Computed values

At the rVV10 level, P substituting for Te in Hf3S3Se2Te [P3m1] (1 in 4) shows a substitution energy of 0.7 eV.
At the hybrid DFT (HSE06) level, a Ge-on-As substitution (Ge_{As}) in monoclinic As2 In7 Sb5 [C2/m] (1 out of 6) (remark: doubtful) shows a substitution energy of 0.9 eV.
According to r2SCAN+D3(BJ)-ATM, a Lu-on-Ti substitution (Lu_{Ti}) in beta-Ba2TiO4 (1 out of 4) (remark: doubtful: it includes the strain energy of another functional's geometry) has a substitution energy of 3.6 eV.
According to r2SCAN+rVV10, a B-on-C substitution (B_{C}) (next to 6 Hf) in monoclinic C5 Hf2 Ta4 [C2/m] (1 out of 15) (remark: doubtful: it includes the strain energy of another functional's geometry) has a substitution energy of 0.8 eV.
At the DFT (PBEsol) level, a Mo-on-Pd substitution (Mo_{Pd}) (site 1 of 2) in D022 TaPd3 [I4/mmm] (1 out of 27) shows a substitution energy of 1.6 eV.
According to HSE06+D3(BJ), a Pt-on-Ge substitution (Pt_{Ge}) in orthorhombic CuGeO3 (1 out of 8) (remark: not the ground state; doubtful: it includes the strain energy of another functional's geometry) has a substitution energy of 7.5 eV.
According to DFT (r2SCAN), an Ag-on-Hg substitution (Ag_{Hg}) (site 2 of 4) in orthorhombic Hg8 S1 Te7 [Fmm2] (1 out of 16) has a substitution energy of 0.5 eV.
At the DFT (r2SCAN) level, a Ni-on-Ir substitution (Ni_{Ir}) in cubic Ir1 Pt3 [Pm-3m] (1 out of 8) shows a substitution energy of -0.4 eV.
At the hybrid DFT (HSE06) level, a Ti-on-Zr substitution (Ti_{Zr}) (15-fold site) in hexagonal Ge3 Zr5 [P6_3/mcm] (1 out of 20) shows a substitution energy of 0.7 eV.
At the DFT (r2SCAN) level, an Al-on-Ti substitution (Al_{Ti}) in MoSi2-type Ti2Pd [I4/mmm] (1 out of 18) shows a substitution energy of -0.4 eV.
At the DFT (PBEsol) level, a S-on-P substitution (S_{P}) (3-fold site) in monoclinic Cd1 Cs1 In1 P2 [C2/m] (1 out of 12) shows a substitution energy of -0.8 eV.
At the vdW-DF2 level, a Fe-on-Co substitution (Fe_{Co}) in tetragonal Co1 Pt3 [I4/mmm] (1 out of 8) (remark: doubtful: it includes the strain energy of another functional's geometry) shows a substitution energy of -0.4 eV.
At the DFT (PBEsol) level, Ga substituting for Si (site 3 of 5) in Sn6GeSi5 [Pm] (1 in 10) shows a substitution energy of -0.2 eV.
At the PET-MAD-S 1.6 (machine-learned potential) level, Si substituting for Al (site 3 of 4) in ScAlN2 [Pm] (1 in 8) shows a substitution energy of 0.3 eV.
According to DFT (PBEsol), a Cu-on-Ni substitution (Cu_{Ni}) (site 2 of 3) in orthorhombic Ga3 Ni4 Sn1 Sr2 [C222] (1 out of 12) has a substitution energy of 0.2 eV.
At the DFT (r2SCAN) level, a C-on-O substitution (C_{O}) (6-fold site) in T′-phase La2CuO4 (1 out of 20) shows a substitution energy of 6.8 eV.